DFT results

BaAu2GaGe in Cmme
functional: HSE06
average DOS within approximately ±0.4 eV of the Fermi level: 0.412 states/eV per atom

ZrTi2AgN in P4/mmm
functional: HSE06
average DOS within approximately ±0.4 eV of the Fermi level: 0.514 states/eV per atom

Ba2Pd3Ga4Sn in C222, Al dopant on a Ga site (Al_Ga) (site 1 of 3), 1/12 substitution
functional: r2SCAN
average DOS within approximately ±0.4 eV of the Fermi level: 0.513 states/eV per atom

CoAu2Ga2 in P3m1
functional: HSE06
average DOS within approximately ±0.4 eV of the Fermi level: 0.255 states/eV per atom
degree of spin polarisation around E_F: -10.84 %
largest single-site spin moment (m_max): 2.001 μB

LaIrPd in Imma
functional: HSE12s
average DOS within approximately ±0.4 eV of the Fermi level: 0.513 states/eV per atom

LiFeSnPbO6 in R3
functional: LDA+U
remark: doubtful: the result may owe much to the strain of another method's geometry
average DOS within approximately ±0.4 eV of the Fermi level: 0.310 states/eV per atom
degree of spin polarisation around E_F: 33.07 %
largest single-site spin moment (m_max): 3.792 μB

GdNi7O12 in Im-3, Sn dopant on a Ni site (Sn_Ni) (6-fold site), 1/14 substitution
functional: r2SCAN
average DOS within approximately ±0.4 eV of the Fermi level: 0.351 states/eV per atom
degree of spin polarisation around E_F: -16.03 %
total magnetic moment per cell: 26.27 μB
largest single-site spin moment (m_max): 6.753 μB

Ca2Mg10AlIn2Ga in C2
functional: HISS
remark: doubtful
average DOS within approximately ±0.4 eV of the Fermi level: 0.260 states/eV per atom

Ir2CoGa4 in R-3m
functional: HSE03
average DOS within approximately ±0.4 eV of the Fermi level: 0.423 states/eV per atom

IrPdCuGa in F-43m
functional: r²SCAN+D3(BJ)
average DOS within approximately ±0.4 eV of the Fermi level: 0.386 states/eV per atom

Y2ScGa9 in P4/mmm, neutral missing Ga atom (v_Ga) (site 1 of 4), supercell size: 24 atoms
functional: r2SCAN
average DOS within approximately ±0.4 eV of the Fermi level: 0.361 states/eV per atom

CoNi3Ag2Al6 in I4mm
functional: HISS
average DOS within approximately ±0.4 eV of the Fermi level: 0.286 states/eV per atom
enthalpy of mixing ΔH_mix from the P4/mmm end members Co2AgAl3 and Ni2AgAl3: 31.55 meV per atom

Ti5Ru8Al3 in P2/m, Cd dopant on an Al site (Cd_Al) (site 2 of 2), 1/6 substitution
functional: PBEsol
average DOS within approximately ±0.4 eV of the Fermi level: 0.497 states/eV per atom

TiTa5C3 in R3
functional: HSE06
average DOS within approximately ±0.4 eV of the Fermi level: 0.295 states/eV per atom

HfTiAl2 in P4/mmm
functional: HISS
average DOS within approximately ±0.4 eV of the Fermi level: 0.434 states/eV per atom

D022 VAl3 in I4/mmm, Cr substituting for V, 11.1% Cr
functional: LDA
average DOS within approximately ±0.4 eV of the Fermi level: 0.322 states/eV per atom
degree of spin polarisation around E_F: 10.81 %
total magnetic moment per cell: 0.610 μB
largest single-site spin moment (m_max): 0.952 μB

Co3CuAu5In6 in P31m, middle dopant–dopant configuration
functional: PBEsol
average DOS within approximately ±0.4 eV of the Fermi level: 0.776 states/eV per atom
degree of spin polarisation around E_F: -39.21 %
largest single-site spin moment (m_max): 1.031 μB
pair interaction energy (negative = attractive): -0.087 eV

6R-tantalum diselenide, Na dopant on a Ta site (Na_Ta) (site 1 of 2), 1/8 substitution
functional: LDA
remark: doubtful: the cells may differ in a second way, such as a distortion that only some of them made, so their differences needn't come from the stated change
average DOS within approximately ±0.4 eV of the Fermi level: 0.527 states/eV per atom

purple plague (AuAl2) in Fm-3m
functional: AM05
average DOS within approximately ±0.4 eV of the Fermi level: 0.297 states/eV per atom

NaPt3O4 in Pm-3n
functional: HISS
average DOS within approximately ±0.4 eV of the Fermi level: 0.102 states/eV per atom

Hf3Zr2C4N in R-3m
functional: r2SCAN
average DOS within approximately ±0.4 eV of the Fermi level: 0.151 states/eV per atom

Ba5Ga2Al3Sn in P-6m2, Tl dopant on a Ga site (Tl_Ga), 1/6 substitution
functional: PBEsol
average DOS within approximately ±0.4 eV of the Fermi level: 0.499 states/eV per atom

Sc2Hf2N3 in P-1, neutral missing Hf atom (v_Hf), supercell size: 28 atoms
functional: r²SCAN+D3(BJ)
average DOS within approximately ±0.4 eV of the Fermi level: 0.318 states/eV per atom

Ga5Al3N6P2 in Cm, B substituting for Al (site 3 of 3), 1 in 6
functional: r²SCAN+SOC
average DOS within approximately ±0.4 eV of the Fermi level: 0.031 states/eV per atom

Mg4Pt2InAl in P-6m2
functional: LDA
average DOS within approximately ±0.4 eV of the Fermi level: 0.297 states/eV per atom

Sc6GeSe2S3 in C2/m
functional: PBEsol
average DOS within approximately ±0.4 eV of the Fermi level: 0.439 states/eV per atom

Ti2IrCo in R-3m, Zr substituting for Ti, 1 in 16
functional: PBEsol
average DOS within approximately ±0.4 eV of the Fermi level: 0.831 states/eV per atom
total magnetic moment per cell: 0.059 μB
largest single-site spin moment (m_max): 1.153 μB

TaMo3S4Se4 in P1
functional: r²SCAN+rVV10
average DOS within approximately ±0.4 eV of the Fermi level: 0.281 states/eV per atom

RuNi3Al4 in Cmmm
functional: PBEsol
average DOS within approximately ±0.4 eV of the Fermi level: 0.466 states/eV per atom

W4Mo5 in I4/mmm
functional: HSE06
average DOS within approximately ±0.4 eV of the Fermi level: 0.445 states/eV per atom

TiMo5Al2 in R-3m, Ga substituting for Al, 1 in 8
functional: r²SCAN-L
average DOS within approximately ±0.4 eV of the Fermi level: 1.131 states/eV per atom

Pd2InF8 in C2/m, neutral interstitial H atom (H_i), supercell size: 33 atoms
functional: mBEEF
remark: doubtful: the average over energy may be far from the value at the Fermi level itself, and can even change the other way
average DOS within approximately ±0.4 eV of the Fermi level: 0.204 states/eV per atom